Crystal  Symmetry  System  Functional  Remark  Result
clean Mo(110)  -  reaction Mo(NtBu)2(NMe2)2 → Mo(NtBu)(NMe2)2* + NtBu* (Mo(NtBu)2(NMe2)2 = bis(tert-butylimido)bis(dimethylamido)molybdenum) at a full inhibitor layer of acetic acid (bound by AcOH → C2H3O* + O* + ½ H2; 3.9 per nm²), 1.54 nm² surface unit cell  r2SCAN+rVV10  an unconfirmed saddle; the inhibitors move aside, over an unknown barrier  Bader charge of the reacting N atom at the transition state -1.21 e
amorphous Al$_2$O$_3$ with 7.2 OH/nm²  -  reaction [C2H3O2]* + WF6 → F* + [C2H3O2]WF5* at a full inhibitor layer of acetic acid (bound by AcOH + OH* → C2H3O2* + H2O; 5.4 per nm²), less one molecule per cell,, 1.11 nm² surface unit cell  r2SCAN+rVV10  one patch of a glass that a learned potential made; the reference layer relaxed to a lower form; the slab has a lower form  Bader charge of the reacting Al atom at the transition state 2.60 e; Bader charge of the reacting O atom at the transition state -1.15 e; Bader charge of the reacting W atom at the transition state 3.46 e; Bader charge of the reacting F atom at the transition state -0.86 e
Sc$_5$Sn$_3$  P6$_3$/mcm  r2SCAN-relaxed structure  r2SCAN + SOC + Boltzmann transport with a constant relaxation time  the same calculation in r2SCAN missed its lab check on Hall coefficients for a constant mean free path; a component's sign depends on the scattering that is assumed  ordinary weak-field Hall coefficient at 295 K (negative if electron-like) (field along a) -9.44 ×10⁻¹⁰ m³/C; ordinary weak-field Hall coefficient at 295 K (negative if electron-like) (field along c) 2.59 ×10⁻¹⁰ m³/C; ordinary weak-field Hall coefficient at 295 K (negative if electron-like) (averaged over directions) -5.43 ×10⁻¹⁰ m³/C
one Ru adatom on the Rh(111) surface biaxially compressed by 1.5%  -  -  GGA-PBEsol  not checked against measurements  hopping diffusion barrier in the easiest direction 0.181 eV
SiH$_3$ on NiSi(111) with mixed Ni/Si termination  -  1.16 nm² surface supercell  rev-vdW-DF2  -  work function (0.9 per nm²) 4.89 eV; mean Bader charge per adsorbate (0.9 per nm²) 0.07 e; work function (2.6 per nm²) 4.67 eV; mean Bader charge per adsorbate (2.6 per nm²) 0.03 e; work function (3.5 per nm²) 4.59 eV; mean Bader charge per adsorbate (3.5 per nm²) 0.00 e
surface reaction W(C$_2$H$_5$)Cl$_4$_ads → W(C$_2$H$_4$)Cl$_4$_ads + H_ads on single-crystal W(110)  -  -  r2SCAN+rVV10//rev-vdW-DF2  this method puts whole depositions too far uphill  reaction energy (each species adsorbed separately) -1.12 eV
amorphous InGaZnO4 (cooled at 3 K/ps)  -  O atom (bonded to 3 In and 1 Ga; 3.59 Å from the defect) at interstitial H (charge +1; as a hydroxyl; nearest metals Zn at 2.4 Å, In at 2.7 Å, Zn at 2.9 Å, Ga at 3.0 Å and Zn at 3.0 Å)  HSE06 on r2SCAN geometries  such values missed their lab check; a learned potential made the glass; includes a lasting rearrangement of the glass  quadrupole coupling C_Q of ¹⁷O -2.07 MHz
aqueous conversion of [Nb(C6H6O7)(OH)3] (distorted octahedral, singlet, ligand bound by 1 alcohol O and 2 carboxyl O, protonated at carboxyl O ×2) to [NbO(C6H6O7)(OH)(H2O)2] (octahedral, singlet, ligand bound by 1 alcohol O and 1 carboxyl O, protonated at carboxyl O ×2)  -  balanced by liquid water; ligand, in any protonation state: citrate  LC-ωPBE-D3(BJ)/SMD//B3LYP-D4 with no outer waters  not checked against measurements  standard Gibbs energy change at 25 °C 18.9 kJ/mol
Si-terminated NiSi$_2$(111) slab with adsorbed cyclo[C(CH$_2$CH$_3$)CH$_2$CH$_2$CH$_2$CH]  -  -  optB88-vdW//rev-vdW-DF2  the same calculation in rev-vdW-DF2 missed its lab check  adsorption energy (negative if bound) -1.20 eV; formation energy (against CH4(g) and H2(g)) 4.68 eV
TiN(111), with a full layer of O in the places of the next N, and H on one O in three, carrying the product of O-H* + MoO2Cl2 → O-MoO2Cl* + HCl  -  reaction MoO2Cl* + H2 → (MoO2Cl·H2)* (with its H-H bond parted), 0.93 nm² surface unit cell  r2SCAN+rVV10  not checked against measurements; includes a surface proton's move; other bonds change too  activation barrier (from the adsorbed state) 1.89 eV
RhAl  Pm-3m  Pd_Al at the (110) APB, R = 1/2[1-11], after in-plane sliding away from the ideal structure  r²SCAN  not checked against measurements; the reference site may not be converged  segregation energy (on the site nearest the fault plane, negative if bound) 0.143 eV
NH$_2$/NH-terminated amorphous Si$_3$N$_4$ (4.3 NH$_2$/nm², 4.3 NH/nm²)  -  tetrakis(dimethylamido)hafnium adsorbed on a full inhibitor layer of CF3COOH (bound by CF3COOH + NH2* → C2O2F3* + NH3; 3.4 per nm²), 1.16 nm² surface unit cell  transition-state theory on optB88-vdW//r2SCAN+rVV10  not checked against measurements; one patch of a glass that a learned potential made; the slab has a lower form; with estimated vibrations  Arrhenius activation energy of molecular desorption (250 °C) 1.00 eV; log10 of the rate constant of molecular desorption in s⁻¹ (150 °C) 7.2; log10 of the rate constant of molecular desorption in s⁻¹ (250 °C) 9.5; log10 of the rate constant of molecular desorption in s⁻¹ (350 °C) 11.0